{"formula": "amorphous Al2O3 with 7.2 OH/nm²", "case": "W(CO)6 adsorbed on a full inhibitor layer of (dimethylamino)trimethylsilane (bound by SiMe3(NMe2) + H* → SiC3H9* + C2H7N; 2.7 per nm²), 1.11 nm² cell", "xc": "ωB97M-V//r2SCAN+rVV10", "remark": "not checked against measurements; one patch of a glass that a learned potential made; the slab has a lower form", "molecular ΔE_ads (negative for binding) [eV]": -0.69}
{"formula": "amorphous SiO2 with 4.1 OH/nm²", "case": "Mo(CO)6 adsorbed on a full inhibitor layer of 2,2,6,6-tetramethyl-3,5-heptanedione (enol) (bound by Hthd + OH* → C11H19O2* + H2O; 1.4 per nm²), less one molecule per cell,, 1.45 nm² cell", "xc": "r2SCAN+rVV10", "remark": "not checked against measurements; one patch of a glass that a learned potential made; the slab has a lower form", "molecular ΔE_ads (negative for binding) [eV]": -0.84}
{"formula": "amorphous Si3N4 with 4.3 NH2 and 4.3 NH per nm²", "case": "MoCl5 adsorbed on a full inhibitor layer of hexafluoroacetylacetone (enol) (bound by Hhfac + NH2* → C5HO2F6* + NH3; 1.7 per nm²), 1.16 nm² cell", "xc": "rev-vdW-DF2//r2SCAN+rVV10", "remark": "not checked against measurements; one patch of a glass that a learned potential made; the slab has a lower form", "molecular ΔE_ads (negative for binding) [eV]": -0.49}
{"formula": "bare Mo(110)", "case": "MoCl5 adsorbed on a full inhibitor layer of diethyl sulfide (bound by Et2S → C2H5S* + C2H5*; 2.6 per nm²), 1.54 nm² cell", "xc": "rev-vdW-DF2//r2SCAN+rVV10", "remark": "not checked against measurements; the inhibitors move aside, over an unknown barrier", "molecular ΔE_ads (negative for binding) [eV]": -4.31}
{"formula": "amorphous Ta2O5 with 4.7 OH/nm²", "case": "HfCl4 adsorbed on a full inhibitor layer of butanethiol (bound by BuSH + OH* → C4H9S* + H2O; 3.1 per nm²), less one molecule per cell,, 1.27 nm² cell", "xc": "optB88-vdW//r2SCAN+rVV10", "remark": "not checked against measurements; includes a rearrangement of the surface; one patch of a glass that a learned potential made; the slab has a lower form", "molecular ΔE_ads (negative for binding) [eV]": -1.83}
{"formula": "amorphous HfO2 with 6.7 OH per nm²", "case": "HfCl4 adsorbed on a full inhibitor layer of iodoethane (bound by EtI → C2H5* + I*; 1.7 per nm²), 1.19 nm² cell", "xc": "rev-vdW-DF2//r2SCAN+rVV10", "remark": "not checked against measurements; includes a rearrangement of the surface; one patch of a glass that a learned potential made", "molecular ΔE_ads (negative for binding) [eV]": -1.39}
{"formula": "clean W(110) surface", "case": "iodoethane adsorbed, 1.13 nm² cell", "xc": "RPBE//r2SCAN+rVV10", "remark": "not checked against measurements", "molecular ΔE_ads (negative for binding) [eV]": -0.48}
{"formula": "bare Ru(0001)", "case": "tricarbonyl(trimethylenemethane)ruthenium adsorbed on a full inhibitor layer of 1-hexyne (bound by BuCCH → C6H9* + ½ H2; 6.3 per nm²), less one molecule per cell,, 1.57 nm² cell", "xc": "optB88-vdW//r2SCAN+rVV10", "remark": "not checked against measurements", "molecular ΔE_ads (negative for binding) [eV]": -0.56}
{"formula": "bare TiN(100) surface", "case": "(2,4-dimethylpentadienyl)(ethylcyclopentadienyl)ruthenium adsorbed on a full inhibitor layer of acetylacetone (enol) (bound by Hacac → C5H7O2* + ½ H2; 3.4 per nm²), 1.78 nm² cell", "xc": "rev-vdW-DF2//r2SCAN+rVV10", "remark": "not checked against measurements; its electronic state is in doubt", "molecular ΔE_ads (negative for binding) [eV]": -0.51}
{"formula": "2×1-reconstructed Si(100) with both atoms of each dimer terminated by one H apiece", "case": "tricarbonyl(2,3-dimethylbutadiene)ruthenium adsorbed, 1.18 nm² cell", "xc": "rev-vdW-DF2//r2SCAN+rVV10", "remark": "not checked against measurements", "molecular ΔE_ads (negative for binding) [eV]": -0.51}
{"formula": "AlN(0001), with NH2 on three in four of the top Al atoms and NH3 on the rest, carrying the product of Ru(tmm)(CO)3 → Ru(tmm)(CO)2* + CO", "case": "H2 adsorbed, 1.00 nm² cell", "xc": "optB88-vdW//r2SCAN+rVV10", "remark": "not checked against measurements; the polar slab has an unscreened field; the precursor's own reaction is doubtful", "molecular ΔE_ads (negative for binding) [eV]": -0.12}
{"formula": "hydroxylated ZrO2(-111) in the monoclinic phase, with 4.5 bridging OH/nm²", "case": "tetrakis(dimethylamido)hafnium adsorbed on a full inhibitor layer of butanal (bound by butanal + H* → C4H9O*; 3.0 per nm²), less one molecule per cell,, 1.33 nm² cell", "xc": "ωB97M-V//r2SCAN+rVV10", "remark": "not checked against measurements", "molecular ΔE_ads (negative for binding) [eV]": -2.50}
{"formula": "amorphous TiO2 with 4.1 OH per nm²", "case": "TiCl4 adsorbed on a full inhibitor layer of bis(dimethylamino)dimethylsilane (bound by SiMe2(NMe2)2 + H* → SiC4H12N* + C2H7N; 2.0 per nm²), less one molecule per cell,, 1.46 nm² cell", "xc": "rev-vdW-DF2//r2SCAN+rVV10", "remark": "not checked against measurements; one patch of a glass that a learned potential made", "molecular ΔE_ads (negative for binding) [eV]": -0.84}